[r2SCAN-D4//ωB97X-D3(BJ)] gas-phase dissociative electron attachment e⁻ + Hf(GeH3)(NMe2)3 → Hf(GeH3)(NMe2)2 + NMe2⁻ (remark: not checked against measurements): thermochemical reaction threshold ΔE(0 K) = 3.74 eV
[HSE06] V_O + S near the interface of a-HfO2 on a-In3GaZn2O8, z = 0.1 Å into amorphous HfO2, with z = 0 at interface 1 (remark: one site in one model; the defect moves or rebonds away from this site; this method missed its lab check): isotropic 33S hyperfine parameter at the most spin-polarized atom in charge state +5 = 28.0 MHz
[optB88-vdW on rev-vdW-DF2 geometries] bare rutile GeO2(110), ordered monolayer of the carboxylic acid C9H18O2 (R-COOH → RCOO* + H*, R = octyl, H* on a surface anion) (remark: not checked against measurements; sensitive to the slab's thickness; a small difference, which magnifies errors): differential reaction energy per molecule from 2.80 to 3.74 molecules/nm² (negative = favorable) = -3.0 eV
[r2SCAN (VASP)] silicon carbide in P6_3mc, interstitial H at the (5,3) triple Shockley stacking fault on the (0001) plane, 4H, Zhdanov sequence towards the Si face, q = +1 (remark: a relaxation didn't converge): net Bader charge of H on the most stable site near the fault center = 0.1 e, shortest H-C distance on the lowest site near the fault's middle = 1.114 angstrom
[transition-state theory on r2SCAN+rVV10] hydroxylated hexagonal La2O3(0001), with 10.0 OH per nm², reaction O-Ta(NMe2)4* + H2O → O-Ta(NMe2)3(OH)* + HNMe2 (co-reactant's ligand exchange; following O-H* + Ta(NMe2)5 → O-Ta(NMe2)4* + HNMe2; the grafted Ta is bonded to one O of the surface), 1.20 nm² cell (remark: this method missed its lab check on barriers; a higher saddle may lie on the way; the barrier may be largely the molecule's release from another site): log10 of the rate coefficient in s⁻¹ for crossing the barrier out of the adsorbed state at 400 °C = 7.1
[optB88-vdW on rev-vdW-DF2 geometries] bare Co(0001), ordered monolayer of the carboxylic acid C7H5F9O2 (R-COOH → RCOO* + ½ H2, R = 1H,1H,2H,2H-perfluorohexyl), 3.17 molecules per nm², 1 per cell (remark: not checked against measurements; uncertain by about 0.2 μB): coating-induced spin moment change of the ferromagnetic slab = 0.0 μB per molecule
[r2SCAN] Zr dissolved interstitially in a-SiCN:H with 39% H, most stable site in each amorphous cell, cell-averaged (remark: not checked against measurements; the glass is a bond-switching model; inside a band): charge-state transition level (3+/2+) referenced to the VBM = -0.54 eV
[PBEsol ΔSCF on r2SCAN+rVV10 geometries] pristine copper (111) substrate, C atom (in C2H5N; bonded to 2 H and N) of the adsorbed product of the step NMe2* → MeN=CH2* + H* (earlier: NMe2 is adsorbed alone), at a coverage of 1.14/nm² (remark: its lab check passed, but had no case like this; the product may have lower forms): C 1s BE (vs. EF, one-point calibration to experiment) = 284.96 eV
[r2SCAN on HSE06 geometries] silicon, complex formed by an Au substitutional and the Li interstitial, charge 0, spin 1, about C3v symmetry, nucleus: Si with 4 Si at 2.36 Å, 5.95 Å from the atom with the most spin, mean of 6 alike (remark: the ground state is unsure; the isotropic part lacks core polarization): A_iso(²⁹Si) = -12.7 MHz, ²⁹Si dipolar hyperfine coupling T (A∥ = a_iso + 2T) = -2.23 MHz
[r2SCAN with semicore states] amorphous gallium zinc oxide with an atomic Ga:Zn ratio of 2:1, Ga atom (bonded to 5 O at 1.88 to 2.10 Å), quenched, defect-free, sample ID 5 (remark: such values missed their lab check; a learned potential made the glass; the sign means little, as η is near 1): ⁷¹Ga quadrupole coupling C_Q (eQV_zz/h) = -10.4 MHz
[ωB97X-D3(BJ)] reactant complex of the gas-phase oxidative addition TaHCp2 + Si2H6 → TaH(SiH3)2Cp2, 2S+1 = 3: ΔS(298 K, 1 bar) relative to separated reactants = -144.4 J/(mol K), net Hirshfeld charge on the first reactant moiety = 0.07 e, summed atomic spin populations Σρ_spin of the reactant 1 fragment = 1.92
[rev-vdW-DF2] bare RuO2(110) surface, ordered monolayer of the alcohol C8H18O (R-OH → RO* + H*, R = octyl, H* on a surface anion), coverage 3.4 molecules nm⁻², 2 per surface cell (remark: r2SCAN+rVV10's magnetism here may be an artefact; without spin, though the layer may be magnetic): no. of gauche bonds in tails = 0 per cell, average number of bonds anchoring the adsorbate to the surface = 1 per molecule, bond length ⟨r(O_mol–Ru_surf)⟩ = 1.96 angstrom